DFT results

CdSc₂InN (P4/mmm); DFT (LDA); mean atomic volume: 17 Å³/atom
SnPAsO₆ (P312); DFT-r2SCAN; mean atomic volume: 12 Å³/atom